Computed values

| compound | space group | functional | energy separation between the two highest valence bands [eV] |
|---|---|---|---|
| BaSrHf2O6 | No. 121 | DFT-r2SCAN | 0.00 |
| RbAgTiBr6 | No. 149 | r²SCAN+rVV10 | 0.00 |
| double perovskite Sr2YSbO6 | - | DFT-r2SCAN | 0.00 |
| In2TeS2 | I41md | r²SCAN+rVV10 | 0.00 |